Simulation summary

| Compound | System | Method | Remark | ΔE_B(Sc 2p) relative to the same site in the perfect lattice [eV] | Sc 2p BE shift referenced to the mean over Sc sites in the pristine host [eV] |
|---|---|---|---|---|---|
| C-type scandium(III) oxide | H-F pair (Hᵢ–F_O), charge 0, atom: Sc with 1 H at 1.97 Å, 5 O at 2.05 to 2.20 Å and 1 F at 2.47 Å, 2.0 Å from the defect | HSE06 ΔSCF on r2SCAN geometries | such values missed their lab check, which had only other elements | -0.33 | -0.36 |